DFT results

DFT (r2SCAN) predicts that the (001) surface of LaAu4 in I4/mmm (4.8 Å film) has a surface energy of 0.88 J/m².
DFT (LDA) predicts that tetragonal Sc₄AsSe₄(1 1 0) in I4/m, no. 87 (12.0 Å slab) (remark: doubtful: it includes the strain energy of another functional's geometry) has a surface energy of 1.10 J/m².
DFT (r2SCAN) gives cubic Sr₂MgZn(1 1 0) in Fm3̄m, no. 225 (5.6 Å slab) a surface energy of 0.49 J/m².
PET-MAD-S 1.6 (machine-learned potential) gives the (100) surface of CaRuCuSi2 in I-4m2 (6.0 Å film) a surface energy of 1.54 J/m².
AM05 predicts that the (010) surface of Cu2CdGeSSe3 in Cm (16.0 Å film) (remark: doubtful: it includes the strain energy of another functional's geometry) has a surface energy of 0.53 J/m².
HISS gives the (1 0 0) facet of orthorhombic potassium trifluoroargentate(II) (KAgF₃) in Pnma, no. 62 (6.2 Å slab) (remark: doubtful: it includes the strain energy of another functional's geometry) a surface energy of 0.10 J/m².
PET-MAD-S 1.6 (machine-learned potential) predicts that orthorhombic SrScCuSSe₂(1 1 0) in Cmcm, no. 63 (7.5 Å slab) has a surface energy of 0.67 J/m².
PBEsol+SOC gives tetragonal CoPdNi₂(1 1 0) in P4/mmm, no. 123 (9.1 Å slab) (remark: doubtful: it includes the strain energy of another functional's geometry) a surface energy of 2.30 J/m².
DFT (r2SCAN) predicts that the (110) surface of AuCu8 in I4/mmm (10.9 Å film) has a surface energy of 1.83 J/m².
Experimentally, CdO (Fm-3m) has a mean surface energy of 0.5 J/m² (rough surface enthalpy from heat of dissolution of powder, heat of solution calorimetry). PET-OMat-S (machine-learned potential) gives the (0001) surface of CdO in P63/mmc (9.5 Å film) a surface energy of 0.46 J/m².
DFT (r2SCAN) gives the (11-20) surface of AgAuAl2O4 in P-6m2 (4.3 Å film) a surface energy of 1.51 J/m².
DFT (PBEsol) predicts that the (100) surface of Pd3Se2 in Cmcm (3.6 Å film) has a surface energy of 0.37 J/m².
SevenNet-l3i5 (machine-learned potential) gives the (100) surface of MgBeZn2O4 in I-42m (4.4 Å film) a surface energy of 2.45 J/m².
HISS predicts that tetragonal TiRu₅Si₄(1 0 1) in P4/mmm, no. 123 (5.8 Å slab) (remark: doubtful: it includes the strain energy of another functional's geometry) has a surface energy of 2.99 J/m².
r²SCAN+D3(BJ)-ATM predicts that tetragonal Cs₂VF₄(0 0 1) in I4/mmm, no. 139 (21.9 Å slab) (remark: not the ground state) has a surface energy of 0.18 J/m².
hybrid DFT (HSE06) gives trigonal CaCu₂As₂(112̄0) in P3̄m1, no. 164 (4.0 Å slab) (remark: doubtful: it includes the strain energy of another functional's geometry) a surface energy of 0.61 J/m².